bixbyite indium oxide, In vacancy defect (Vac_{In}), charge -2, spin 1/2, on the In site with 6 O at a mean 2.19 Å, about C1 symmetry, nucleus: In with 6 O at 2.07 to 2.28 Å, 2.28 Å from the atom with the most spin
functional: DD-PBE0 on HSE06 geometries
remark: this charge is never the stable one; the isotropic part lacks core polarization
Fermi contact hyperfine parameter a of ¹¹⁵In: -116 MHz
axial hyperfine parameter b for indium-115 (with A∥ = a + 2b): -1.35 MHz

InGaZnO4 (IGZO) in P2/m, #10, Al dopant on a Zn site next to an In vacancy defect (Al_{Zn}–Vac_{In}), Ga and Zn ordered in rows, charge -1, spin 1/2, on the In site with 6 O at a mean 2.19 Å, about Cs symmetry, nucleus: In with 6 O at 2.11 to 2.29 Å, 3.97 Å from the atom with the most spin, mean of 2 alike
functional: HSE06
remark: the isotropic part lacks core polarization
Fermi contact hyperfine parameter a of ¹¹⁵In: -2.90 MHz
axial hyperfine parameter b for indium-115 (with A∥ = a + 2b): 0.25 MHz